Simulation summary

Within DFT-PBEsol, Cu3Au-type PdCu₃ (1.5 GPa) is found to have a DOS near EF (about ±0.2 eV) of 0.385 states/eV per atom and a ⟨vF⟩ of 6.891 10⁵ m/s.

Within MS1, NaRuF₆ (space group R3̄) ((0001) plane strained biaxially by -0.5%) is found to have an average volume per atom of 15.4 Å³ per atom.

Within DFT-PBEsol, ScAl₄As₅ (space group I4̄) (fixed GaAl₄As₅ cell) (remark: without LO-TO splitting) is found to have a highest optical phonon frequency at Γ of 358 cm-1.

RbLi₂YCl₆ (space group R3̄) (+3.6% shear, axes [0001] and [11̄00]) was studied in SCAN, where its theoretical VBM–CBM gap equals 5.83 eV.